Calculated properties

compound & space group & system & theory & remark & result \\
\hline
the gas-phase abstraction Si2H6 + H → SiH3SiH2 + H2 & - & - & ωB97M-V//ωB97X-D3(BJ) & this method missed its lab check on activation energies & activation enthalpy at 298 K relative to the separated reactants on the doublet surface 11.8 kJ/mol \\
the gas-phase ligand exchange Cu(iPr-amd) + AlCl3 → CuCl + Al(iPr-amd)Cl2 & - & iPr-amd: N,N'-diisopropylacetamidinate & PW6B95-D3(BJ)//ωB97X-D3(BJ) & not checked against measurements & TS enthalpy at 298 K relative to separated reactants (singlet pathway, step 2 of 2) -242.6 kJ/mol \\
elementary step *MoOF4 + *SiH3 → *MoOF3 + *SiH3F on the Mo(110) surface & - & - & rev-vdW-DF2 & this method missed its lab check & ETS − EIS, with the reactants adsorbed separately as the initial state 0.44 eV \\
unsupported (111) nanosheet of 5 cation layers taken from the cubic P-43m polymorph of ZrO2 & - & at -3% biaxial strain, bare, held to its symmetry & r²SCAN+rVV10 & not checked against measurements; keeps its phase only while its symmetry is held & average bond length of 3-fold coordinated O at the positive polar surface 2.19 Å; average Bader charge of 3-fold coordinated O on the positive polar surface -1.35 e; average bond length of 4-fold coordinated O at the positive polar surface 2.21 Å; average Bader charge of 4-fold coordinated O on the positive polar surface -1.35 e \\
α-cristobalite SiO2(101) with 4.9 single silanols per nm² & - & reaction Hf-O-H* + SiMe3(NMe2) → Hf-O-SiMe3* + HNMe2 (next cycle's ligand exchange; following O-H* + HfCl4 → O-HfCl3* + HCl and then O-HfCl3* + H2O → O-HfCl2(OH)* + HCl and then O-HfCl2(OH)* + H2O → O-HfCl(OH)2* + HCl and then O-HfCl(OH)2* + H2O → O-Hf(OH)3* + HCl; the grafted Hf is bonded to one O and one OH of the surface), 1.63 nm² cell & ωB97M-V//r²SCAN+rVV10 & r2SCAN+rVV10 missed its lab check on barriers; the barrier may be largely the molecule's release from another site & activation barrier from the adsorbed state 0.81 eV; apparent activation energy (TS relative to the separated reactants) -0.24 eV; energy barrier of the reverse surface reaction, from adsorbed products 1.13 eV; energetic span of the reaction path, desorption included (largest rise from any state to a later one) 0.81 eV \\
amorphous In-Ga-Zn oxide (In:Ga:Zn = 2:2:1) & - & Ga atom (bonded to 5 O; 3.87 Å from the defect) at interstitial H (charge -1; as H on metal; nearest metals In at 2.0 Å, Ga at 2.1 Å, In at 2.2 Å, Ga at 2.6 Å and Ga at 3.0 Å) & r²SCAN & such values missed their lab check; a learned potential made the glass; usually not the lowest form at this charge & ⁷¹Ga quadrupolar coupling constant C_Q -19.5 MHz; EFG tensor asymmetry 0.21 \\
gas-phase reaction e + TiCl3(OAc) → TiCl2(OAc) + Cl⁺ + 2e & - & - & r²SCAN-D4//ωB97X-D3(BJ) & not checked against measurements & thermochemical reaction threshold ΔE(0 K) 16.68 eV \\
clean W(110) & - & HfCl4 adsorbed on a full inhibitor layer of trimethoxy(propyl)silane (bound by Si(nPr)(OMe)3 → SiC5H13O2* + CH2O* + ½ H2; 2.0 per nm²), less one molecule per cell,, in-plane cell area 1.48 nm², pressure of the gas 10 Pa & transition-state theory on optB88-vdW//r²SCAN+rVV10 & not checked against measurements; the reference layer relaxed to a lower form; with estimated vibrations & log10 of the equilibrium fractional coverage by the intact molecule at 250 °C, ignoring reactions 0.0 \\
gas-phase reaction Si(NEt2)4 + NH3 → Si(NH2)(NEt2)3 + HNEt2 & - & - & PBE0-D3(BJ) & not checked against measurements; the barrier from the reactants' complex may be much higher & enthalpy of activation at 298 K (one step, relative to separated reactants) 171.4 kJ/mol; activation entropy ΔS‡ at 298 K and 1 bar, elementary step, referenced to the isolated reactants -167 J/(mol K) \\
isolated neutral He–Ir atom pair & - & vs. Ecm, classical scattering on the repulsive part of V(r), lowest state found & scalar-relativistic LDA & not checked against measurements & transport cross section at 100 eV 1.66 Å²; transport cross section at 300 eV 0.904 Å²; transport cross section at 1000 eV 0.398 Å²; transport cross section at 3000 eV 0.160 Å² \\
HCl adsorbed on clean Ge(100)-p(2×2) with tilted dimers, 3.1 molecules nm⁻² & - & removal of one surface atom as GeCl(g), 1.28 nm² slab cell & rev-vdW-DF2//r²SCAN+rVV10 & not checked against measurements; an upper bound & energy cost of removal at the easiest site found, with any ligands abstracted from the surface 4.34 eV \\
clean Al(110) surface after uptake of 4.4 F atoms/nm² & - & 0.90 nm² slab cell & r²SCAN+rVV10 & a rebuilt layer, which a real surface needn't reach & pre-modification mean Bader charge of surface Al that becomes bonded to 1 added F -0.07 e; mean net atomic charge (Bader) after modification, surface Al with 1 added F neighbours 0.40 e; mean interatomic distance, prior to modification, along the Al–Al back bonds that stay intact, for surface Al binding 1 added F 2.789 Å; mean Al–Al back-bond length after modification, intact back bonds of surface Al bonded to 1 added F 2.811 Å \\
H at the coincidence interface of Mo(110) with Ru(0001) & - & most stable interstitial site, one solute atom per 1.05 nm², matched at 15:16 surface cells, rotated by 24.7°, Ru strained by 3% and 0.9% & r²SCAN & not checked against measurements; an idealized interface, with no sites tried inside the Ru & impurity segregation energy, bulk Mo interstitial site as zero (negative = exothermic segregation) -0.51 eV \\
monoclinic HfO2 & P21/c & Sn on Hf's site next to a vacancy of O, on the O site with 3 Hf neighbours at a mean 2.08 Å, net spin 1 μB at charge +1 and 0 μB at charge 0 & DD-r²SCAN & one charge is never the lowest (negative U); the host also self-traps holes; such barriers missed their lab check, and real ones can be far lower & classical thermal barrier for hole capture from the 1D configuration-coordinate model, starting charge state 0 0.84 eV; activation barrier for capture of a hole at charge 0, Marcus model 0.61 eV \\
C2H2 on hydroxylated α-Al2O3(0001) with 15.3 bridging OH per nm² & - & molecular adsorbate, areal density 0.73 nm⁻² & r²SCAN+rVV10 & - & minimum nonbonded H(ads)···O(surf) distance 2.08 Å; largest change in C-H bond length on adsorption 0.013 Å; largest change in C-C bond length on adsorption 0.003 Å \\
aqueous cleavage of the Hf-O bond of Hf(OH)3-OSi(OH)3 (a cluster model of a silicate of Hf) by acid hydrolysis with H3O⁺ & - & hydrolytic pathway, 1 M etchant, 3 added explicit waters & B3LYP-D4/C-PCM & this method missed its lab check; the metal has fewer neighbors than in many solids, so may react far more easily than its film; the metal may hold too few waters; ωB97M-V's barriers on metals are below measured ones; forms with a further bridge, which can be much lower, were left out & Gibbs free energy at 25 °C of the upper point relative to the lower point (points taken from the ωB97M-V barrier) 56.0 kJ/mol \\
amorphous InGaZnO4 of low density (5.24 g/cm³) & - & Ga atom (neighbours O at 1.81, 1.81 and 1.88 Å; nearest metal Zn at 2.54 Å; 3.49 Å from the defect) at an O vacancy holding one H (charge 0; as H on metal; the missing O was bonded to 1 In and 2 Zn; nearest metals Zn at 1.9 Å, In at 2.4 Å, Zn at 2.9 Å, Ga at 3.1 Å and Ga at 3.4 Å) & HSE06 on r²SCAN geometries & a learned potential made the glass; the structure isn't a minimum in HSE06; this form is never the stable one in HSE06 & local s spin magnetization inside the PAW sphere 0.051 electrons; p component of the local spin magnetization in the PAW sphere 0.107 electrons; local d spin magnetization in the PAW sphere 0.020 electrons \\
wurtzite GaN with Ca on 25% of the cation sites and Zr on 25% of the cation sites & - & stress-free, one quasi-random Ga24Ca12Zr12N48 cell & r²SCAN & not checked against measurements & ε⊥^S (static, E ⊥ c) 11.94; static dielectric constant along c at fixed strain 14.92 \\
bare Rh(111) & - & O atom (in CO; bonded to C) of the adsorbed product of the step Ru(dmbd)(CO)3 → Ru(dmbd)(CO)2* + CO* (dmbd = 2,3-dimethylbutadiene), coverage 1.01 per nm² & r²SCAN on r²SCAN+rVV10 geometries & the product may have lower forms & ground-state q_Bader(O) -1.13 e; atoms-in-molecules (AIM) charge on O with the core vacancy present and its charge counted -0.74 e; adsorbate's uptake of Bader electrons in response to core ionisation (overstates the charge transfer) 0.90 \\
amorphous In-Ga-Zn-O (In:Ga:Zn = 10:1:1) & - & In atom (bonded to 5 O; 3.42 Å from the defect) at interstitial H (charge +1; as a hydroxyl; nearest metals Ga at 2.4 Å, In at 2.6 Å, In at 2.9 Å, In at 3.1 Å and In at 3.3 Å) & r²SCAN & not checked against measurements; a learned potential made the glass; includes a lasting rearrangement of the glass; without the cell's charged background, about 0.2 eV higher per unit of positive charge; with the core hole its sign may differ & initial-state In 1s core-level shift (CLS) from the mean In binding energy in the defect-free film 0.09 eV; initial-state In 1s core-level binding energy shift relative to the same atom in the defect-free structure 0.03 eV \\
host-network oxygen near the interface of a-InGa3Zn2O8 covered by a-Al2O3 & - & 4.0 Å into the amorphous InGa3Zn2O8 from interface 1, total charge +1, reaction: O-H → H on another O, sought towards the channel's middle & r²SCAN & one path at one site in one model; the products have a lower arrangement; only H's modes are counted, with one too many at the saddle; not checked against measurements & ZPE correction to Ea,fwd with ordinary hydrogen (protium) -0.012 eV; zero-point energy contribution to the forward reaction barrier for deuterium -0.008 eV; ZPVE correction to the reverse reaction barrier with H 0.001 eV; ΔE_ZPE,rev (D) 0.001 eV; ZPE(final state) − ZPE(initial state), H isotope -0.012 eV; reaction-energy shift from zero-point motion for ²H -0.009 eV \\
reaction Si2H6* → SiH3SiH2* + H* on Ni/Si-terminated NiSi(111) precovered with 1.9 acac per nm² & - & 1.54 nm² cell, acac: acetylacetonate & RPBE//rev-vdW-DF2 & getting through the layer probably has a higher barrier; no saddle, as the path falls straight to the products & proposed-path peak energy vs. separately adsorbed products 1.29 eV; peak energy of the proposed reaction pathway with respect to the gaseous reactant 0.70 eV \\
titanium at the coincidence-lattice interface of copper (111) with the oxygen-terminated (0001) face of α-phase Al2O3 & - & most compressed Cu site, solute density 1/0.72 nm⁻², coincidence cell 13:4, twist 13.9°, ε(Al2O3) = -4.2%, -4.2% & r²SCAN & not checked against measurements; an idealized interface, with no sites tried inside the Al2O3; the host has moments that may be an artifact; the boundary rebuilt around the solute; the solute relaxes over 1 Å off that site & E_seg relative to a substitutional site in bulk Cu (negative if bound) -6.07 eV \\
amorphous In-Ga-Zn-O (In:Ga:Zn = 2:3:1) & - & O atom (bonded to 1 In and 2 Ga; 2.45 Å from the defect) at interstitial H (charge -1; as H on metal; nearest metals Ga at 1.6 Å, In at 2.2 Å, Ga at 3.0 Å, Zn at 3.0 Å and Ga at 3.3 Å) & r²SCAN & not checked against measurements; a learned potential made the glass; usually not the lowest form at this charge; includes a lasting rearrangement of the glass; without the cell's charged background, about 0.2 eV higher per unit of positive charge; with the core hole its sign may differ & initial-state O 1s core-level shift (CLS) from the mean O binding energy in the defect-free film 0.20 eV; initial-state O 1s core-level binding energy shift relative to the same atom in the defect-free structure 0.03 eV \\
reaction TiI* → Ti* + I* on Si-terminated C54-TiSi2(111) precovered with 8.8 Si per nm² & - & slab cell with a surface area of 1.36 nm² & RPBE//rev-vdW-DF2 & this method puts whole depositions too far uphill & ΔE of reaction with adsorbates at infinite separation 0.74 eV \\
Os2Al3 & I4/mmm, #139 & off-center O_Al, aluminum site at Wyckoff position 4e & r²SCAN + defect scattering theory & not checked against measurements; spin-orbit coupling would change it & direction-averaged residual resistivity per atomic percent in the dilute limit 77.4 μΩ cm per at.%; a-axis residual resistivity per atomic percent in the dilute limit 20.0 μΩ cm per at.%; specific residual resistivity along the c axis (dilute limit) 192 μΩ cm per at.% \\
the reaction SiFI3* → SiFI2* + I* on Si-terminated MnP-type RhSi(011) (axes b < a < c) & - & - & harmonic transition-state theory on RPBE//rev-vdW-DF2 & no saddle, as the path falls straight to the products & log10 of the reverse rate coefficient in s⁻¹ per surface site at 300 °C, for unit coverages of the reacting species 0.5; log10 of the probability of reaction per surface impingement from the gas at 300 °C -7.9 \\
vacant O site near the junction of Al2O3 with the (001) surface of Ge & - & defect 1.4 Å deep in amorphous Al2O3 from its interface (no. 1) with the top surface of (001)-oriented Ge, at a site with bonds to 1 Al and 1 Ge & HISS & one site in one model; includes a wider rearrangement of the stack; the carrier is trapped on other atoms nearby; not converged with the cell's size; a lower structure may be missing; the same calculation in HSE06 missed its lab check & defect effective U parameter centered on charge state +1 -0.66 eV \\
gas-phase reaction e + MoF4(NH2) → MoF3(NH2) + F⁺ + 2e & - & - & r²SCAN-D4//ωB97X-D3(BJ) & not checked against measurements & thermochemical reaction threshold ΔE(0 K) 22.43 eV \\
gaseous Fe(PF3)2 & - & name: bis(trifluorophosphine)iron & ωB97M-V//ωB97X-D3(BJ) & - & ground-state spin multiplicity (2S + 1) 3 \\
amorphous In-Ga-Zn-O (In:Ga:Zn = 4:1:1) & - & Ga atom (bonded to 5 O at 1.90 to 2.00 Å), undefected host, quenched structure no. 3 & HSE06 on r²SCAN geometries & such values missed their lab check; a learned potential made the glass & ⁷¹Ga quadrupolar coupling constant C_Q 11.6 MHz \\
MoO2(C2H5)I···Zn(C2H5)I product complex formed by gas-phase ligand exchange between MoO2I2 and Zn(C2H5)2 & - & spin multiplicity 1 & ωB97X-D3(BJ) & - & Zn–I separation for the bond created by the reaction 2.45 Å; zinc-iodine bond order from Mayer analysis for the bond that the reaction forms 0.98 \\